Calculated properties

| Crystal | Symmetry | System | Method | Remark | Substitution energy [eV] |
|---|---|---|---|---|---|
| Au2Ag7Sn3 | Amm2, No. 38 | Al_Sn (next to 6 Ag and 6 Sn), 1 in 9 | DFT (PBEsol) | - | -0.32 |
| Ge5Si3C6 | Cm | Al substituting for Si (site 3 of 3), 1 in 9 | MACE-MPA-0 (machine-learned potential) | - | -1.01 |
| enargite Cu3AsS4 | - | In_Cu (site 2 of 2), 1 in 12 | rev-vdW-DF2 | doubtful: it includes the strain energy of another functional's geometry | -0.10 |
| Ag3SiTe4 | I-42m, No. 121 | Ga_Si, 1 in 5 | PET-OMAD-S (machine-learned potential) | - | -0.28 |
| LiNbO3-type MgTiO3 | - | Zn_Mg, 1 in 8 | DFT-LDA | doubtful: it includes the strain energy of another functional's geometry | 3.11 |
| Sr2Au4ZnSi3 | C222, No. 21 | Ge_Si (5-fold site), 1 in 9 | SOGGA11 | doubtful: it includes the strain energy of another functional's geometry | -0.24 |
| BaH2O7Cl2 | C2/c, No. 15 | Br_Cl, 1 in 4 | DFT (PBEsol) | - | 0.36 |
| AgSn2Bi | P21/m, No. 11 | Sb_Sn, 1 in 12 | HSE06 hybrid DFT | - | 0.04 |
| La3IrPt2 | C2/m | Pd substituting for Pt (site 2 of 2), 1 in 12 | mBEEF | doubtful: it includes the strain energy of another functional's geometry | 0.70 |
| TiNbW2N4 | Amm2 | C substituting for N (next to 2 Nb, 1 Ti and 3 W), 1 in 12 | HSE06 hybrid DFT | doubtful: it includes the strain energy of another functional's geometry | 0.07 |
| Cu2HgSnTe4 | I-42m | Na substituting for Hg, 1 in 4 | HSE06 hybrid DFT | doubtful: it includes the strain energy of another functional's geometry | -0.32 |
| Mg2Sc2Ir4B | I4/mmm | Cd substituting for Mg, 1 in 8 | r2SCAN meta-GGA | - | 0.92 |
| TaCoSi | F-43m | V substituting for Ta, 1 in 8 | r2SCAN meta-GGA | - | 0.40 |
| β-SrCN2 | - | As_N, 1 in 16 | DFT (PBEsol) | - | 3.04 |
| HfTiSe3Te | P21/m, No. 11 | In_Ti, 1 in 4 | r2SCAN meta-GGA | doubtful: it includes the strain energy of another functional's geometry | 2.63 |
| Ti2NbAl9 | C2/m, No. 12 | Sn_Al (site 2 of 5), 1 in 27 | SCAN | doubtful: it includes the strain energy of another functional's geometry | 0.32 |
| Hf3ZrSe3Te5 | P3m1 | I substituting for Te (site 1 of 5), 1 in 20 | r2SCAN meta-GGA | doubtful: it includes the strain energy of another functional's geometry | -0.18 |
| β-Mn-type Mo3Al2C | - | Tl_Al, 1 in 8 | SCAN | doubtful: it includes the strain energy of another functional's geometry | 1.87 |
| 1T'-TaTe2 | C2/m, No. 12 | La_Ta (site 1 of 2), 1 in 9 | r2SCAN meta-GGA | doubtful: it includes the strain energy of another functional's geometry | -1.18 |
| Cu2MnSiSe4 | I-42m | Sb substituting for Si, 1 in 4 | DFT (PBEsol) | - | 1.24 |
| HfRhAl | Pnma, No. 62 | In_Al, 1 in 8 | r2SCAN meta-GGA | - | 0.99 |
| tau-MnAl | P4/mmm | As substituting for Al, 1 in 16 | r2SCAN meta-GGA | - | 0.76 |
| L12 Fe3Pt | Pm-3m, No. 221 | Sb_Fe, 1 in 24 | PET-OMat-S (machine-learned potential) | - | 0.38 |
| VTa4NbC6 | P3m1 | Mn substituting for V, 1 in 4 | r2SCAN+rVV10 | - | 1.62 |
| Ag4CdGe2S7 | Cc, No. 9 | Bi_Ge (site 1 of 2), 1 in 4 | r2SCAN meta-GGA | - | 1.32 |
| ZrPtSi | Pnma, No. 62 | In_Si, 1 in 8 | optPBE-vdW | - | 2.04 |
| Sc2Ni3Zn | P63/mmc | Ti substituting for Sc, 1 in 12 | DFT-LDA | doubtful: it includes the strain energy of another functional's geometry | 0.63 |
| Sr2Bi3 | C2/m | Sn substituting for Bi (9-fold site), 1 in 15 | DFT (PBEsol) | - | 0.29 |
| Ag2ZnI4 | Pmn21 | Fe substituting for Zn, 1 in 4 | r2SCAN+rVV10 | - | 1.18 |
| GdMnSi | P4/nmm, No. 129 | As_Si, 1 in 8 | MACE-MPA-0 (machine-learned potential) | - | -0.46 |
| infinite-layer SrCuO2 | P4/mmm, No. 123 | Bi_Cu, 1 in 8 | DFT (PBEsol) | - | 0.13 |
| SnCdSe2 | P4/mmm, No. 123 | Sb_Cd, 1 in 8 | rev-vdW-DF2 | doubtful: it includes the strain energy of another functional's geometry | 0.96 |